DFT results

## SnGeS4 [I-4]
HSE06 results
remark: doubtful: it includes the strain energy of another functional's geometry
energy of mixing from GeS2 and SnS2 in the I-42d structure: -4.647 meV/atom

## SnGe3S8 [C2]
HSE06 results
remark: doubtful: it includes the strain energy of another functional's geometry
energy of mixing from GeS2 and SnS2 in the I-42d structure: -0.675 meV/atom